{"compound": "AuCuSn2", "space_group": "P-3m1, #164", "system": "-1.5% biaxial strain in the (0001) plane", "method": "PET-OMat-S (machine-learned potential)", "E(ε) − E(0) [meV/atom]": 3.044, "average in-plane normal stress (+ tensile, − compressive) [GPa]": -1.524}
{"compound": "Ti3GeO8", "space_group": "P3m1", "system": "+2% biaxial strain in the (11-20) plane", "method": "optB88-vdW", "E(ε) − E(0) [meV/atom]": 5.603, "average in-plane normal stress (+ tensile, − compressive) [GPa]": 1.992}
{"compound": "Ga3AlN4", "space_group": "Pm, #6", "system": "-2.25% biaxial strain in the (001) plane", "method": "GFN1-xTB (tight binding)", "E(ε) − E(0) [meV/atom]": 8.305, "average in-plane normal stress (+ tensile, − compressive) [GPa]": -4.737}
{"compound": "YScO3", "space_group": "P63/mmc, #194", "system": "-0.8% uniaxial strain along [1-100]", "method": "PBE", "E(ε) − E(0) [meV/atom]": 0.520, "axial stress under uniaxial loading (tensile positive) [GPa]": -1.376}
{"compound": "zinc-blende AlAs", "space_group": "F-43m", "system": "+1.2% uniaxial strain along [001]", "method": "CHGNet 0.3.0 (machine-learned potential)", "E(ε) − E(0) [meV/atom]": 0.166, "axial stress under uniaxial loading (tensile positive) [GPa]": 0.144}
{"compound": "WMoSi4", "space_group": "C2/m", "system": "+1.5% biaxial strain in the (001) plane", "method": "MACE-MPA-0 (machine-learned potential)", "E(ε) − E(0) [meV/atom]": 10.50, "average in-plane normal stress (+ tensile, − compressive) [GPa]": 8.128}
{"compound": "CaNi4O8", "space_group": "R-3m, #166", "system": "-2.4% biaxial strain in the (0001) plane", "method": "CHGNet 0.3.0 (machine-learned potential)", "E(ε) − E(0) [meV/atom]": 6.338, "average in-plane normal stress (+ tensile, − compressive) [GPa]": -3.083}
{"compound": "Li2AuAgSn2", "space_group": "P-6m2", "system": "+1% biaxial strain in the (0001) plane", "method": "PET-OMAD-S (machine-learned potential)", "E(ε) − E(0) [meV/atom]": 1.908, "average in-plane normal stress (+ tensile, − compressive) [GPa]": 1.569}
{"compound": "CaB6", "space_group": "Pm-3m, #221", "system": "-2.25% uniaxial strain along [001]", "method": "AM05", "E(ε) − E(0) [meV/atom]": 8.546, "axial stress under uniaxial loading (tensile positive) [GPa]": -10.56}
{"compound": "α-GeTe", "space_group": "R3m", "system": "+1.6% biaxial strain in the (11-20) plane", "method": "CHGNet 0.3.0 (machine-learned potential)", "remark": "doubtful", "E(ε) − E(0) [meV/atom]": 0.810, "average in-plane normal stress (+ tensile, − compressive) [GPa]": 0.307}
{"compound": "WMoS4", "system": "isolated sheet, +6% uniaxial strain in its plane, at right angles to a shortest lattice vector, other dimensions held", "method": "PBEsol", "E(ε) − E(0) [meV/atom]": 40.84, "2D uniaxial stress σ (positive in tension) [N/m]": 7.280}
{"compound": "KSrFe4As4", "space_group": "C2/m, #12", "system": "+1% uniaxial strain along [001]", "method": "SevenNet-0 (machine-learned potential)", "E(ε) − E(0) [meV/atom]": 0.463, "axial stress under uniaxial loading (tensile positive) [GPa]": 0.795}
{"compound": "TiSn3Se8", "space_group": "P-3m1, #164", "system": "-2% uniaxial strain along [1-100]", "method": "PBE+D3(BJ)", "E(ε) − E(0) [meV/atom]": 2.990, "axial stress under uniaxial loading (tensile positive) [GPa]": -1.915}
{"compound": "GaAlN2", "space_group": "P3m1, #156", "system": "-1% biaxial strain in the (0001) plane", "method": "PET-MAD-S 1.6 (machine-learned potential)", "E(ε) − E(0) [meV/atom]": 3.023, "average in-plane normal stress (+ tensile, − compressive) [GPa]": -4.522}
{"compound": "Ti2NbRu4Al", "space_group": "R-3m, #166", "system": "+1.6% biaxial strain in the (11-20) plane", "method": "PET-OMat-S (machine-learned potential)", "E(ε) − E(0) [meV/atom]": 8.515, "average in-plane normal stress (+ tensile, − compressive) [GPa]": 5.564}
{"compound": "NaPt3Al", "space_group": "P6/mmm, #191", "system": "-2% uniaxial strain along [0001]", "method": "PET-OMAD-S (machine-learned potential)", "E(ε) − E(0) [meV/atom]": 5.070, "axial stress under uniaxial loading (tensile positive) [GPa]": -4.805}